We ran HSE06 hybrid DFT on Si_Ga near the interface of Al2O3-capped, cation-terminated In0.5Ga0.5As(001) (3.7 Å deep in In0.5Ga0.5As, from interface 1 at its cation-terminated top (001) face bordering Al2O3) (remark: one site in one model; shallow levels aren't counted) and found that its charge state with the lowest formation energy at every Fermi level in the In0.5Ga0.5As gap is 1 e.